Within r²SCAN+rVV10, ReMo2PtSe8 [P2/m] is found to have an average Re-site bond length (6 nearest neighbors) of 2.499 angstrom. Nb2ReTe6 [C2/m] was studied in r²SCAN+D3(BJ), where its average Re-site bond length (6 nearest neighbors) equals 2.780 angstrom. monoclinic ReMo3SSe7 [Pm] was studied in r²SCAN+D3(BJ), where its average Re-site bond length (6 nearest neighbors) equals 2.491 angstrom. monoclinic ReW3S4Te4 [Pm] was studied in r²SCAN+D3(BJ), where its average Re-site bond length (6 nearest neighbors) equals 2.547 angstrom. ReSSe [Cm] was studied in r²SCAN+D3(BJ), where its average Re-site bond length (6 nearest neighbors) equals 2.462 angstrom. monoclinic Re3S3Se2Te [Cm] was studied in r²SCAN+D3(BJ), where its average Re-site bond length (6 nearest neighbors) equals 2.491 angstrom. monoclinic SnReSe4 [P2/m] was studied in rev-vdW-DF2, where its average Re-site bond length (6 nearest neighbors) equals 2.529 angstrom. monoclinic RePt3S8 [C2/m] was studied in rVV10, where its average Re-site bond length (6 nearest neighbors) equals 2.439 angstrom.